Computed values

When MgAlGaSnAs4 (No. 82) is calculated with MACE-MPA-0 (machine-learned potential), the volume per atom is 26.0 Å³/atom.

We ran PET-OMat-S+D3(BJ) (machine-learned potential) on Sn7GeAs8Se8 (No. 3) (at 4 GPa) and found that its volume per atom is 24.9 Å³/atom.

When VNbWP3 (No. 146) is calculated with MACE-MPA-0 (machine-learned potential), the volume per atom is 14.5 Å³/atom.

When Be2Zn2STe3 (No. 25) is calculated with DFT (PBEsol), the volume per atom is 22.6 Å³/atom.

We ran TM on SrMg2Sn2 (I4/mmm) and found that its volume per atom is 27.3 Å³/atom.

When FeGe2 (I4/mcm) (+2.4% biaxial strain in the (110) plane) is calculated with HSE06 hybrid DFT (remark: doubtful), the volume per atom is 15.6 Å³/atom.

When LiAg3TiSe4 (No. 215) is calculated with LDA+U, the volume per atom is 23.5 Å³/atom.

When YZrZn2 (No. 225) is calculated with HSE06 hybrid DFT, the volume per atom is 20.6 Å³/atom.

When AlB (No. 166) is calculated with r2SCAN meta-GGA, the volume per atom is 10.5 Å³/atom.

When Ru2PdAl2 (Fmm2) is calculated with r2SCAN meta-GGA, the volume per atom is 13.7 Å³/atom.

We ran HSE06 hybrid DFT on TiNb (No. 74) and found that its volume per atom is 17.4 Å³/atom.

When BaRuP (No. 129) is calculated with HSE06 hybrid DFT, the volume per atom is 27.1 Å³/atom.